Computed values

With MACE-MPA-0 (machine-learned potential), we obtain for BaO2 (space group I4/mmm, No. 139) (in the unit cell of SrO2) a C44 of 24.09 GPa and a Poisson's ratio (Voigt–Reuss–Hill average) of 0.349.

Calculations on MoRb2O4 (space group Fd-3m, No. 227) with DFT (PBEsol) yield a C44 of 14.18 GPa, a Poisson's ratio (Voigt–Reuss–Hill average) of 0.292, a v_L (polycrystal) of 3.960 km s⁻¹, a S-wave velocity of the polycrystalline material of 2.145 km s⁻¹ and a Debye characteristic temperature from elastic data of 265.7 K.

Calculations on Hf (space group Fm-3m, No. 225) with DFT (PBEsol) yield a C44 of 66.37 GPa, a Poisson's ratio (Voigt–Reuss–Hill average) of 0.311, a v_L (polycrystal) of 3.539 km s⁻¹, a S-wave velocity of the polycrystalline material of 1.855 km s⁻¹ and a Debye characteristic temperature from elastic data of 222.3 K. As measured, Hf (hcp, P63/mmc) has a Poisson's ratio of 0.289, a longitudinal speed of sound of 3671 m/s (293 K) and a transverse speed of sound of 2000 m/s. As measured, Hf (phase not stated) has a Debye temperature of 240 K (8.26 K, calorimetric).

With PET-OMAD-S (machine-learned potential), we obtain for Al6PN5 (space group P31m) a C44 of 85.99 GPa, a Poisson's ratio (Voigt–Reuss–Hill average) of 0.267, a v_L (polycrystal) of 9.670 km s⁻¹, a S-wave velocity of the polycrystalline material of 5.455 km s⁻¹ and a Debye characteristic temperature from elastic data of 794.9 K.